First-principles data

At the DFT (r2SCAN) level, CsZnAl₂As₃ [P4₂/mmc, #131] shows a density of 4.48 g/cm³, an energy above competing phases of 46 meV/atom and a cohesive energy of 3.16 eV/atom.
At the r2SCAN+rVV10 level, Cs2InGaTe4 [Cc] shows a density of 4.87 g/cm³, an energy above competing phases of 3 meV/atom and a cohesive energy of 3.06 eV/atom.
At the r2SCAN+rVV10 level, CrFeH$_{2}$O$_{4}$ [R3m] shows a density of 4.07 g/cm³, an energy above competing phases of 51 meV/atom and a cohesive energy of 4.78 eV/atom.
At the r2SCAN+U level, NiO$_{4}$PdZn [P4$_{1}$22] shows a density of 6.50 g/cm³ and an energy above competing phases of -44 meV/atom.
At the DFT (r2SCAN) level, Bi$_{2}$In$_{3}$O$_{8}$ [C2/m] shows a density of 7.81 g/cm³, an energy above competing phases of 101 meV/atom, a cohesive energy of 4.13 eV/atom and a states at Fermi level of 0.33 per eV per atom.
At the DFT (r2SCAN) level, Co$_{4}$MnZn$_{2}$Zr [R-3m] shows a density of 8.26 g/cm³, an energy above competing phases of 131 meV/atom, a cohesive energy of 3.93 eV/atom and a states at Fermi level of 0.41 per eV per atom.
According to DFT (r2SCAN), AlCu$_{4}$Ga$_{3}$Se$_{8}$ [P-4] has a density of 5.35 g/cm³, an energy above competing phases of 1 meV/atom and a cohesive energy of 3.61 eV/atom.
At the r2SCAN+U level, AuCuO$_{2}$ [P2$_{1}$/c] shows a density of 9.29 g/cm³ and an energy above competing phases of 112 meV/atom.
According to r2SCAN+U, LaMoO3 [Cmcm] has a density of 7.08 g/cm³ and an energy above competing phases of 86 meV/atom.
According to DFT (r2SCAN), Ag$_{3}$Au$_{2}$In [C2/m] has a density of 12.78 g/cm³, an energy above competing phases of 21 meV/atom, a cohesive energy of 3.09 eV/atom and a states at Fermi level of 0.28 per eV per atom.
At the DFT (r2SCAN) level, AsCd$_{2}$Ge$_{2}$P$_{3}$ [P222$_{1}$] shows a density of 4.83 g/cm³, an energy above competing phases of 4 meV/atom and a cohesive energy of 3.03 eV/atom.
According to DFT (r2SCAN), Be$_{2}$GeO$_{4}$ [Pc] has a density of 3.95 g/cm³, an energy above competing phases of 60 meV/atom and a cohesive energy of 5.70 eV/atom. In the lab, Be2GeO4 (R-3) shows a density of 3.868 g/cm³.